DFT results

compound; space group; case; theory; remark; E_surf [J m⁻²]
La4Br5Cl; C2/m; (010) surface, 6.0 Å film; DFT-PBEsol; -; 0.50
CuPtSb(0 0 1) surface; Cmce, orthorhombic; 9.7 Å thick; DFT-HSE06; doubtful: it includes the strain energy of another functional's geometry; 1.23
SrCaPtAu(1 1 0) surface; F-43m, cubic; 7.6 Å thick; DFT-r2SCAN; -; 0.67
CuGeSiP3(0 1 0) surface; Cm, monoclinic; 3.7 Å thick; DFT-r2SCAN; -; 0.73